Simulation summary

compound  symmetry  functional  bulk modulus [GPa]
ZnLaScCd  F-43m  DFT (PBEsol)  62
Pb3GeSe4  P4/mmm  PET-OMat-S (machine-learned potential)  49
SnGe3Se8  P-4  DFT (PBEsol)  17
Hg5S4Se  Cm  Stillinger-Weber (force field)  65